Simulation summary

| compound | symmetry | method | result |
|---|---|---|---|
| InAsS3 | Pnma | r²SCAN+rVV10 shifted to the HSE06 gap | index of refraction along a at a wavelength of 589 nm 3.23; RI at 589 nm (along b) 3.54; index of refraction along c at a wavelength of 589 nm 3.34 |
| Cu2FeGeTe4 | I-42m | HSE06 | calculated minimum direct band gap 1.15 eV |
| Mn2AlO6 | P-31m | r²SCAN+U | site-resolved magnetic moment (Mn) 2.55 μ_B; site-resolved magnetic moment (O) -0.14 μ_B |
| Sc3Ni4As4 | Pm | r2SCAN | average Sc Bader charge 1.58 e; average Ni Bader charge -0.22 e; average As Bader charge -0.97 e |
| Ta4Pt5Zn | P4/mmm | r2SCAN | 450 nm reflectance 55 %; 550 nm reflectance 60 %; 633 nm reflectance 62 %; 650 nm reflectance 62 % |
| Fr2KAl3F12 | R-3m | r2SCAN | conduction-band density-of-states effective mass 0.46 m_e; effective density of states in the conduction band at 300 K 7.7e+18 cm⁻³; energy separation to the next conduction band 2.35 eV; effective hole mass 15 m_e; DOS effective mass m*_DOS (holes) 20 m_e; NV (300 K) 2.3e+21 cm⁻³ |
| La6Mg22Al | Fm-3m | r2SCAN | unscreened plasma frequency 2.02 eV; RMS Fermi velocity 2.24 ×10⁵ m/s; electrical resistivity times electron MFP 31.2 ×10⁻¹⁶ Ω m² |
| MgAg5Zn2Ga | Cmc2_1 | r2SCAN | average Mg Bader charge 1.53 e; average Ag Bader charge -0.32 e; average Zn Bader charge 0.07 e; average Ga Bader charge -0.09 e |
| Cu3Zn(OH)6Cl2 | P-3m1 | r²SCAN+U+rVV10 | magnitude of the Cl quadrupole coupling constant 6.85 MHz; frequency of the uppermost Cl NQR line 3.42 MHz |
| LaYIn2 | Pmmm | r2SCAN | average La Bader charge 1.12 e; average Y Bader charge 1.43 e; average In Bader charge -1.27 e |
| Zr2MoGa | P4/mmm | r2SCAN | number of 4p electrons per gallium atom in filled states 2.4; Ga 4p-band center vs. EF (occupied states) -2.22 eV |
| V4Al2CN | P-3m1 | r2SCAN | g(EF) 0.56 per eV per atom |
| ZrPdPt4 | Cmcm | r2SCAN | g(EF) 0.57 per eV per atom |
| AlVO3 | P-1 | r²SCAN+U | calculated bandgap 1.4 eV |
| Mg4PdAg2In | R-3m | r2SCAN | ε1 at 633 nm -27; absorptive part ε2 of the complex permittivity for 633 nm light 23 |
| C18H15Cl2NO3 | P-1 | r²SCAN+rVV10 | [110] hole mass 1.4 m_e; hole eff. mass (20° from [1−10]) 28 m_e |